* Fe4CoNiPd2Al8 [P4/mmm]: r²SCAN+rVV10 mass per unit volume 6.41 g/cm³, decomposition energy (negative if stable) 31 meV per atom, cohesive energy of the solid 4.75 eV per atom, N(E_F) 0.24 per eV per atom
* ScNbSe4 [C2/m]: r²SCAN+rVV10 E_form -1.23 eV per atom
* rock-salt ScS [Fm-3m]: r2SCAN mass per unit volume 3.62 g/cm³, cohesive energy of the solid 5.58 eV per atom, N(E_F) 0.513 per eV per atom; vs experiment: density = 3.66 g/cm³ (NaCl type, 298 K)
* YIn3O6 [P31m]: r2SCAN mass per unit volume 6.47 g/cm³, decomposition energy (negative if stable) 53 meV per atom, cohesive energy of the solid 5.14 eV per atom
* ordered Sn0.8Si0.2 [P2/m]: r2SCAN E_form 0.06 eV per atom
* BaNi(SeO4)2 [R-3]: r²SCAN+U shear modulus G 34 GPa, Young's modulus (Y) 84 GPa
* NiPd7 [Fm-3m]: r2SCAN bulk elastic modulus 185 GPa
* Ag3B2 [P-1]: r2SCAN E_form 0.10 eV per atom
* CoPdGe [Cmcm]: r2SCAN mass per unit volume 9.60 g/cm³, cohesive energy of the solid 4.44 eV per atom, N(E_F) 0.206 per eV per atom
* spinel Ni3Se4: r2SCAN mass per unit volume 6.64 g/cm³, decomposition energy (negative if stable) -28 meV per atom, cohesive energy of the solid 3.81 eV per atom, N(E_F) 0.51 per eV per atom; vs experiment: density = 6.65 g/cm³ (trüstedtite)
* Na2GaNb2N5 [P3m1]: HSE06 calculated bandgap 1.34 eV
* NbMn4Ga2C3 [R-3m]: r2SCAN E_form -0.22 eV per atom
* Pb5Se4Cl2 [C2/m]: G0W0 with spin-orbit coupling calculated bandgap 1.06 eV
* ZnBeTe2 [P-4m2]: r²SCAN+rVV10 magnetization M 0.00 μB per atom
* La2Tc2O7 [Fd-3m], (110) face: r2SCAN surface formation energy 1.23 J/m2
* Mg5B4 [P-3m1]: r2SCAN E_form -0.11 eV per atom
* NiSi(BO3)2 [R-3]: r²SCAN+U bulk elastic modulus 207 GPa
* Cu3InAlBi3 [P21/c]: r²SCAN+rVV10 atomic volume 22.1 Å3/atom
* YPd4Au7 [P-1], (111) face: r2SCAN electron work function 4.86 eV
* Hg4Po3Te [P3121]: r²SCAN+rVV10 bulk elastic modulus 27 GPa
* NiHfTe4 [P2/c]: r²SCAN+rVV10 atomic volume 27.6 Å3/atom
* Sr5Mo3O12 [P21/c]: r2SCAN magnetization M 0.00 μB per atom
* Ca3ScPS3 [P4/mmm], light: sun, lifetime: 1, gap: HSE06, bands: semilocal: HSE06, without spin-orbit coupling calculated band gap E_g in the photovoltaic cell 0.80 eV
* BaYO(BO3) [Pmma]: r2SCAN mass per unit volume 4.89 g/cm³, decomposition energy (negative if stable) 91 meV per atom, cohesive energy of the solid 6.63 eV per atom
* tetragonal PdBi2: r2SCAN bulk elastic modulus 52 GPa
* Li6Mn2ON2S [P-1], (001) surface: r2SCAN surface formation energy 0.59 J/m2
* KSrSb [F-43m]: r2SCAN relative energy of the ZrBeSi-type structure -57 meV per atom
* LiNiSiO4 [Pnma]: r²SCAN+U atomic volume 9.3 Å3/atom
* Pb2S [P4/nmm]: r²SCAN+rVV10 magnetization M 0.00 μB per atom
* NiPd3Au7 [Cm]: PBEsol mass per unit volume 16.87 g/cm³, decomposition energy (negative if stable) 40 meV per atom, N(E_F) 0.55 per eV per atom
* CuBO2 [I-42d]: r2SCAN bulk elastic modulus 226 GPa
* Ag2RhHfO5 [P21/m]: r2SCAN atomic volume 13.2 Å3/atom